DFT results

compound & symmetry & system & functional & remark & result \\
\hline
Ca₃Al₂As₄ & C2/c & La substituting for Ca, Wyck. 8f, x/a = 0.12, y/b = 0.37, z/c = 0.98 & r²SCAN with HSE06 band edges & further charges may be stable & unpaired-electron count n_unp at a net charge of +1 0.00; unpaired-electron count n_unp at a net charge of 0 1 \\
Mg2GaPN4 & Pmn21 & Mg vacancy & r²SCAN with HSE06 band edges & - & unpaired-electron count n_unp at a net charge of +4 0.00; unpaired-electron count n_unp at a net charge of -1 1; unpaired-electron count n_unp at a net charge of -2 0.00 \\
Ga₄TiO₈ & C2/m & Ti-on-Ga antisite, crystallographic site 4i, (x, y, z) = (0.24, 0, 0.64) & r²SCAN with HSE06 band edges & further charges may be stable & unpaired-electron count n_unp at a net charge of +1 0.00; unpaired-electron count n_unp at a net charge of 0 1 \\
Mg₂ZnSeS₂ & Cmc2₁ & S vacancy & r²SCAN with HSE06 band edges & - & unpaired-electron count n_unp at a net charge of +2 0.00; unpaired-electron count n_unp at a net charge of 0 0.00; unpaired-electron count n_unp at a net charge of -1 1 \\
magnesium germanium nitride & I4̄2d & interstitial Ge & r²SCAN with HSE06 band edges & further charges may be stable & unpaired-electron count n_unp at a net charge of +4 0.00; unpaired-electron count n_unp at a net charge of +3 1; unpaired-electron count n_unp at a net charge of +2 0.00; unpaired-electron count n_unp at a net charge of +1 1; unpaired-electron count n_unp at a net charge of 0 0.00 \\
Ag₂GeS₃ & Cc & Ge vacancy & r²SCAN with HSE06 band edges & - & unpaired-electron count n_unp at a net charge of +1 1; unpaired-electron count n_unp at a net charge of 0 0.00; unpaired-electron count n_unp at a net charge of -1 1; unpaired-electron count n_unp at a net charge of -2 0.00 \\
C & Fd-3m & Na on C's site & r²SCAN with HSE06 band edges & - & unpaired-electron count n_unp at a net charge of +2 1; unpaired-electron count n_unp at a net charge of +1 2; unpaired-electron count n_unp at a net charge of 0 3; unpaired-electron count n_unp at a net charge of -1 2; unpaired-electron count n_unp at a net charge of -2 1; unpaired-electron count n_unp at a net charge of -3 0.00 \\
BiIrSe & P2₁3 & N substituting for Se & r²SCAN with HSE06 band edges & - & unpaired-electron count n_unp at a net charge of +3 0.00; unpaired-electron count n_unp at a net charge of +1 0.00; unpaired-electron count n_unp at a net charge of 0 1; unpaired-electron count n_unp at a net charge of -1 0.00 \\
4H-tin disulfide & - & N substituting for S, Wyck. 2b, frac. coords. 1/3 2/3 0.38 & r²SCAN+rVV10 with HSE06 band edges & - & unpaired-electron count n_unp at a net charge of +3 0.00; unpaired-electron count n_unp at a net charge of +1 0.00; unpaired-electron count n_unp at a net charge of 0 1; unpaired-electron count n_unp at a net charge of -1 0.00 \\
Mg₂Pt₃O₈ & C2/m & interstitial Pt & r²SCAN with HSE06 band edges & further charges may be stable & unpaired-electron count n_unp at a net charge of +2 0.00; unpaired-electron count n_unp at a net charge of 0 0.00; unpaired-electron count n_unp at a net charge of -1 1 \\
paralaurionite (lead hydroxychloride) & - & C substituting for O & r²SCAN+rVV10 with HSE06 band edges & - & unpaired-electron count n_unp at a net charge of +4 0.00; unpaired-electron count n_unp at a net charge of +3 1; unpaired-electron count n_unp at a net charge of +2 0.00; unpaired-electron count n_unp at a net charge of +1 1; unpaired-electron count n_unp at a net charge of 0 0.00; unpaired-electron count n_unp at a net charge of -1 1 \\
strontium bismuth niobate & Cmc2₁ & O vacancy, crystallographic site 4a located at 0, 0.3, 0.46 & r²SCAN with HSE06 band edges & further charges may be stable & unpaired-electron count n_unp at a net charge of +2 0.00; unpaired-electron count n_unp at a net charge of +1 1 \\
Y₆WO₁₂ & R3̄ & interstitial W & r²SCAN with HSE06 band edges & further charges may be stable & unpaired-electron count n_unp at a net charge of +6 0.00; unpaired-electron count n_unp at a net charge of +4 0.00; unpaired-electron count n_unp at a net charge of +3 1; unpaired-electron count n_unp at a net charge of +2 2 \\
BaV2TeO8 & P21/c & V on Te's site & r²SCAN with HSE06 band edges & - & unpaired-electron count n_unp at a net charge of +1 0.00; unpaired-electron count n_unp at a net charge of 0 1; unpaired-electron count n_unp at a net charge of -1 2 \\
Ba₂P₂TeO₉ & P1̄ & N substituting for O, crystallographic site 2i, (x, y, z) = (0.47, 0.7, 0.81) & r²SCAN with HSE06 band edges & - & unpaired-electron count n_unp at a net charge of +1 0.00; unpaired-electron count n_unp at a net charge of 0 1; unpaired-electron count n_unp at a net charge of -1 0.00 \\
H-type lanthanum disilicate & - & interstitial La & r²SCAN with HSE06 band edges & further charges may be stable & unpaired-electron count n_unp at a net charge of +3 0.00; unpaired-electron count n_unp at a net charge of +2 1; unpaired-electron count n_unp at a net charge of 0 1 \\
MgBeO₂ & Pna2₁ & Li substituting for Be & r²SCAN with HSE06 band edges & further charges may be stable & unpaired-electron count n_unp at a net charge of 0 1; unpaired-electron count n_unp at a net charge of -1 0.00 \\
Zn₂VN₃ & Cmc2₁ & Mo substituting for vanadium & r²SCAN with HSE06 band edges & further charges may be stable & unpaired-electron count n_unp at a net charge of +1 0.00; unpaired-electron count n_unp at a net charge of 0 1 \\
calcium zinc oxysulfide & P6₃mc & Zn vacancy & r²SCAN with HSE06 band edges & - & unpaired-electron count n_unp at a net charge of +4 0.00; unpaired-electron count n_unp at a net charge of +3 1; unpaired-electron count n_unp at a net charge of +2 0.00; unpaired-electron count n_unp at a net charge of 0 0.00; unpaired-electron count n_unp at a net charge of -1 1; unpaired-electron count n_unp at a net charge of -2 0.00 \\
c-indium(III) oxide & - & Mo substituting for In, crystallographic site 24d, x/a = 0.28, y/b = 0, z/c = 0.25 & r²SCAN with HSE06 band edges & further charges may be stable & unpaired-electron count n_unp at a net charge of +3 0.00; unpaired-electron count n_unp at a net charge of +2 1 \\
Ba₃Sn₂O₇ & I4/mmm & Ba-on-Sn antisite & r²SCAN with HSE06 band edges & further charges may be stable & unpaired-electron count n_unp at a net charge of +2 0.00; unpaired-electron count n_unp at a net charge of +1 1; unpaired-electron count n_unp at a net charge of -1 1; unpaired-electron count n_unp at a net charge of -2 0.00 \\
gallium vanadate & C2/m & vanadium vacancy & r²SCAN with HSE06 band edges & - & unpaired-electron count n_unp at a net charge of -4 1; unpaired-electron count n_unp at a net charge of -5 0.00 \\
CuBO₂ & I4̄2d & Cu vacancy & r²SCAN with HSE06 band edges & further charges may be stable; Its formation energy is below zero at every Fermi level, so either the crystal takes up this defect in bulk, or a competing phase that would limit it isn't listed & unpaired-electron count n_unp at a net charge of 0 1; unpaired-electron count n_unp at a net charge of -1 0.00 \\
orthorhombic zirconium(IV) nitride & - & interstitial Zr & r²SCAN with HSE06 band edges & - & unpaired-electron count n_unp at a net charge of +4 0.00; unpaired-electron count n_unp at a net charge of +3 1; unpaired-electron count n_unp at a net charge of +2 0.00 \\
BaCu₂O₂ & I4₁/amd & H in an interstitial position & r²SCAN with HSE06 band edges & - & unpaired-electron count n_unp at a net charge of +1 0.00; unpaired-electron count n_unp at a net charge of 0 1; unpaired-electron count n_unp at a net charge of -1 0.00 \\
alpha-platinum dioxide & P6₃mc & N substituting for O, Wyck. 2b, frac. coords. 1/3 2/3 0.39 & r²SCAN+rVV10 with HSE06 band edges & - & unpaired-electron count n_unp at a net charge of +1 0.00; unpaired-electron count n_unp at a net charge of 0 1; unpaired-electron count n_unp at a net charge of -1 0.00 \\
Mg4Sb2O9 & P-3c1 & interstitial O & r²SCAN with HSE06 band edges & - & unpaired-electron count n_unp at a net charge of +2 2; unpaired-electron count n_unp at a net charge of +1 1; unpaired-electron count n_unp at a net charge of 0 0.00; unpaired-electron count n_unp at a net charge of -2 0.00 \\
LaBi3Se6 & P21/m & Bi on Se's site, site 2e at 0.57 0.25 0.4 & r²SCAN+rVV10 with HSE06 band edges & further charges may be stable & unpaired-electron count n_unp at a net charge of +1 0.00; unpaired-electron count n_unp at a net charge of 0 1; unpaired-electron count n_unp at a net charge of -1 0.00 \\
yttrium molybdate & Pba2 & F substituting for O, Wyck. 4c, x/a = 0.18, y/b = 0.37, z/c = 0.64 & r²SCAN with HSE06 band edges & - & unpaired-electron count n_unp at a net charge of +1 0.00; unpaired-electron count n_unp at a net charge of 0 1 \\
AgInGeTe₄ & I4̄ & Cr substituting for In & r²SCAN+rVV10 with HSE06 band edges & - & unpaired-electron count n_unp at a net charge of +1 2; unpaired-electron count n_unp at a net charge of 0 3; unpaired-electron count n_unp at a net charge of -1 4; unpaired-electron count n_unp at a net charge of -2 5 \\
magnesium oxide & - & Hf substituting for Mg & r²SCAN with HSE06 band edges & - & unpaired-electron count n_unp at a net charge of +2 0.00; unpaired-electron count n_unp at a net charge of +1 1; unpaired-electron count n_unp at a net charge of 0 2 \\
BaHfN2 & P4/nmm & Hf on Ba's site & r²SCAN with HSE06 band edges & further charges may be stable & unpaired-electron count n_unp at a net charge of +2 0.00; unpaired-electron count n_unp at a net charge of +1 1 \\